Calculated properties

hexagonal GaTe, Fe on the Te site (Fe_Te), 1 out of 16
functional: rVV10
remark: doubtful: the moment doesn't fit the electron count, so bands are partly filled on this k-mesh
average DOS within approximately ±0.4 eV of the Fermi level: 0.180 states/eV per atom
spin polarization near EF: -26.87 %
net spin magnetisation per cell: 2.476 μ_B
maximum local spin moment: 2.698 μ_B